When the second transition state in the aqueous cleavage of the Si-Si bond of Si(OH)3-SiH3 (a cluster model of silicon) by HF2⁻ with NH4⁺ (3 further explicit waters, etchant at 1 mol/L, its parts already together, associative path; at this point: Si-Si breaks) is calculated with ωB97M-V/SMD//B3LYP-D4, the WBI of the Si–Si bond to the leaving group is 0.21, the intrinsic atomic orbital partial charge on the central silicon atom is 1.93 e and the IAO charge on the leaving Si is -0.27 e.